Calculated properties

YScHf (Cmcm, #63); DFT (r2SCAN); Fermi-level DOS including spin-orbit effects: 1.26 per eV per atom; cohesive energy E$_c$ including the spin-orbit interaction: 4.60 eV/atom
Ca$_2$Cu$_2$Ga (Immm, #71); DFT (r2SCAN); resistivity–mean free path product along the worst axis: 37.7 ×10⁻¹⁶ Ω m²
C11H14BrKN4O2Pt (C2/m); r²SCAN+rVV10; mean atoms-in-molecules (AIM) charge on Br: -0.80 e
B6Co12Pr (R-3m, #166); DFT (r2SCAN); Bader volume averaged over Pr sites: 18.1 Å^3; Bader volume averaged over Co sites: 10.3 Å^3; Bader volume averaged over B sites: 7.8 Å^3
Ru$_2$Rh$_3$Pt$_3$ (Immm, #71); DFT (r2SCAN); free-carrier plasma frequency: 6.75 eV; root mean square (RMS) electron velocity on the Fermi surface: 5.05 ×10⁵ m/s; ρ·λ: 5.81 ×10⁻¹⁶ Ω m²; lowest plasma frequency ω$_p$: 5.94 eV; largest intraband plasma frequency: 7.20 eV; ρλ product along the best axis: 5.14 ×10⁻¹⁶ Ω m²
SrCuAgAs2 (P4/nmm); DFT (r2SCAN); DOS at E$_F$: 0.27 per eV per atom
La$_2$NiPt$_3$Sn$_4$ (P$\bar{4}$m2, #115); DFT (r2SCAN); perceptual lightness L*: 76; color coordinate a*: -2; CIE b*: 12; chroma (C*$_{ab}$): 12
ErMn4Al8 (I4/mmm); DFT (r2SCAN); principal component of the electric field gradient at the manganese site: -3.13 ×10²¹ V/m²; EFG asymmetry parameter η at the Mn site: 0.39; magnitude of e²qQ/h at the Mn site: 25.0 MHz; position of the highest-frequency peak in the manganese NQR spectrum: 7.28 MHz